Calculations on SnRhTe [P2$_{1}$/c] with r2SCAN (remark: doubtful: the gap is so narrow that the bands may be inverted) yield an electron effective mass of 0.34 m_e.
With vdW-DF2, we obtain for C$_{14}$H$_{9}$I [Pnma] (pressure: 1.5 GPa) (remark: doubtful) a hole effective mass (harmonic mean over directions) of 2.290 m_e.
With HSE06, we obtain for Al3N2As [Cmc21] (+0.75% biaxial strain in the (001) plane) a largest N–ligand distance in the first coordination shell of 1.965 Å and an out-of-plane strain normal to (001) of -0.448 %.
Calculations on W$_{2}$Hf$_{2}$C$_{3}$ [C2/m] with r2SCAN yield a formation energy from the elements of -0.65 eV per atom.
Calculations on Ni$_{3}$Sb [P6$_{3}$/mmc] with LDA (VWN) yield a calculated E$_{gap}$ of 0.00 eV.
With LDA, we obtain for SnTe [Pnma] (remark: doubtful: it includes the strain energy of another functional's geometry) a relative energy E$_{rel}$ vs. the NiAs-type polymorph of -22.04 meV atom⁻¹.
With HSE06, we obtain for LiMgPdSn-type AlCoFeTi a calculated E$_{gap}$ of 1.44 eV.
With PBEsol, we obtain for MgNa$_{2}$Br$_{2}$Cl$_{2}$ [I4/mmm] a formation energy from the elements of -1.69 eV per atom.
With MACE-MPA-0 (machine-learned potential), we obtain for InZnTm [P6$_{3}$/mmc] a C$_{44}$ of 44.66 GPa, an isotropic Poisson ratio (VRH) of 0.204, an isotropic aggregate V$_{P}$ of 3.558 km/s, a shear sound speed (polycrystalline) of 2.168 km/s and a Debye temperature from elastic constants of 254.6 K.
Calculations on HfZrSn2S8 [C2/m] (+2.4% biaxial strain in the (001) plane, other dimensions held) with SevenNet-l3i5 (machine-learned potential) yield a strain energy E$_{s}$ of 7.032 meV atom⁻¹ and an average in-plane stress (tensile positive) of 1.839 GPa.
With r2SCAN, we obtain for C$_{4}$H$_{7}$I$_{2}$NS$_{2}$ [Cc] (uniaxial strain ∥ [010]: +1.6%) (remark: without LO-TO splitting) a highest optical phonon frequency at Γ of 3156 cm-1.
With PET-MAD-S 1.6 (machine-learned potential), we obtain for Mo$_{3}$V$_{3}$Si$_{2}$ [R32] (applied [1$\bar{1}$00]–[0001] shear of +5.4%) a strain energy E$_{s}$ of 17.54 meV atom⁻¹ and a shear stress of 7.700 GPa.
Calculations on FeRuSrO$_{6}$ [P$\bar{3}$1m] with HSE06 (remark: not the ground state) yield a magnetic moment per atom of 0.34 Bohr magnetons per atom.
With HSE06, we obtain for CdRbCl$_{2}$Br [P4/mmm] (uniaxial strain ∥ [001]: +1%) an average transverse strain of -0.223 %.
With WC, we obtain for Ti$_{3}$Pt$_{2}$Si$_{4}$ [P3m1] (remark: doubtful: it includes the strain energy of another functional's geometry) a formation energy from the elements of -0.48 eV per atom.
Calculations on Zn$_{4}$HgS$_{2}$Te$_{3}$ [R3m] with PET-OMAD-S (machine-learned potential) yield a G$_{Hill}$ of 21.25 GPa, a Hill-averaged Young's modulus of 56.14 GPa, a C$_{11}$ of 80.67 GPa, a C$_{12}$ of 34.49 GPa, a C$_{13}$ of 34.34 GPa and a C$_{33}$ of 105.3 GPa.